Simulation summary

the reaction CH3NCH2* → CH3N* + CH2* on Si-terminated CoSi2(111) by harmonic transition-state theory on r²SCAN+rVV10//rev-vdW-DF2 (remark: the same calculation in rev-vdW-DF2 missed its lab check on barriers) => base-10 logarithm of the forward reaction rate constant in s⁻¹ at 200 °C 3.4, base-10 logarithm of the forward reaction rate constant in s⁻¹ at 300 °C 5.2, base-10 logarithm of the forward reaction rate constant in s⁻¹ at 400 °C 6.4, log10(k_rev/s⁻¹) at 300 °C, per site at unit coverages 5.2, log₁₀ of the surface reaction probability per collision from the gas phase at 300 °C 0.0
MgO(100) (clean surface), C atom (bonded to 3 H and C) of intact adsorbed acetic acid, coverage 0.71 × 10¹⁴ cm⁻² by PBEsol ΔSCF on r²SCAN+rVV10 geometries (remark: at best metastable, as a reacted form is lower) => E_B(C 1s) (adsorbate-free surface E_vac = 0, calibrated to one experimental line) 290.82 eV
reaction CH2CHCH2O* + O* → CH2CHCHO* + OH* on the Rh(111) surface by rev-vdW-DF2 (remark: this method missed its lab check) => barrier height from the separately adsorbed reactants 1.16 eV
O3 on H-covered Ru(0001) (θ_H = 1 ML, fcc hollows), undissociated, 0.99 molecules/nm² by vdW-DF2 (remark: not checked against measurements; at best metastable, as a reacted form is lower in r2SCAN+rVV10; a bond of the surface opens) => adsorbate binding energy E_b (more negative = stronger binding) -1.33 eV
cleavage of the Ge–Ge bond in the Ge cluster model GeH(GeH3)2-GeH3 by aqueous OH⁻, 3 additional explicit water molecules, 1 M etchant, direct pathway without adduct formation by PBE0-D3(BJ)/SMD//B3LYP-D4 (remark: this method missed its lab check; the change with temperature is unreliable; ωB97M-V's barriers for Ge and SiGe are far above those from measured etch rates) => log10 of the reaction rate per bond in 1/s from the Eyring equation at 80 °C with 1 M etchant -5.3
single-layer GeS with the SnS-type structure, coherent single-domain switching under +4% biaxial strain, lattice vectors fixed by LDA (remark: not checked against measurements) => polarization switching barrier 127.29 meV per 4-atom cell
alpha-Al2O3 (R-3c), P on Al's site, net spin 0 μB at charge +2 and 1 μB at charge +1 by r2SCAN (remark: one charge is never the lowest (negative U); this method missed its lab check) => (+2/+1) thermodynamic transition level above the valence band edge 4.14 eV, (+2/+1) thermodynamic transition level below the conduction band edge 3.01 eV
single gas-phase pair of neutral H and Pt atoms, lowest electronic state found, interaction energy divided by the bare nuclear Coulomb repulsion by scalar-relativistic r²SCAN (remark: not checked against measurements; lacks spin-orbit coupling, which matters here) => screening function φ(0.45 Å) 0.0724, screening function φ(0.5 Å) 0.0584, screening function φ(0.6 Å) 0.0378, screening function φ(0.7 Å) 0.0241, screening function φ(0.8 Å) 0.0148, screening function φ(0.9 Å) 0.00825
Al(N(CH3)2)(CH3)2 adsorbed on Al/Sc-terminated Al3Sc(111) by RPBE//rev-vdW-DF2 (remark: the same calculation in rev-vdW-DF2 missed its lab check) => adsorption energy ΔE_ads (exothermic negative) -0.40 eV, formation energy taking Al(s), CH4(g), NH3(g) and H2(g) as the reference states 3.00 eV
HfO2 (Pca2₁) doped with Ce at 6.25% of the cation sublattice, (001) thin film under +2% biaxial strain, one quasirandom Hf30Ce2O64 supercell by LDA (remark: not checked against measurements) => mean static relative permittivity at constant strain 24.5, κ along the surface normal of the film (static, fixed strain) 24.1, average high-frequency dielectric constant ε_∞ 5.35, ε_aa(0) at fixed strain, a being the long axis 21.5, clamped static relative permittivity along b 27.8, clamped static relative permittivity along the polar axis c 24.1
gallium nitride (GaN), complex formed by substitutional boron on the gallium site and a nitrogen self-interstitial, charge +1, spin 1, about Cs symmetry, nucleus: N with 1 N at 1.27 Å, 1 B at 1.61 Å and 1 Ga at 2.12 Å, part of the defect and with the most spin by HSE06 => atomic p spin population ρ_p (PAW sphere) 0.568 electrons
a-InGaZnO (In:Ga:Zn = 10:1:1), O atom (bonded to 2 In, 1 Ga and 1 Zn; 3.94 Å from the defect) at interstitial H (charge -1; as H on metal; nearest metals In at 1.8 Å, In at 1.9 Å, Ga at 3.1 Å, Ga at 3.3 Å and In at 3.3 Å) by HSE06 on r²SCAN geometries (remark: such values missed their lab check; a learned potential made the glass; usually not the lowest form at this charge; includes a lasting rearrangement of the glass) => ¹⁷O NMR quadrupolar coupling parameter C_Q -3.06 MHz